[PBE] Cs5NaSe3 [No. 189]: formation energy from the elements = -1.0 eV atom⁻¹